DFT results

pristine (100) surface of TiN, reaction SiMe3(NMe2) → C5H14NSi* + H* (by C-H scission, with the H going to the surface's N; SiMe3(NMe2) = (dimethylamino)trimethylsilane), supercell area of 1.16 nm²; r2SCAN+rVV10; Bader charge of the reacting Ti atom at the transition state 1.87 e; Bader charge of the reacting N atom at the transition state -1.74 e; Bader charge of the reacting C atom at the transition state -1.20 e; Bader charge of the reacting H atom at the transition state 0.35 e